Calculated properties

1. Bi2SF4 [Cmc21]: r2SCAN+rVV10 net moment 0.00 μB/atom
2. KScO2 [Pna21]: DFT (r2SCAN) net moment 0.00 μB/atom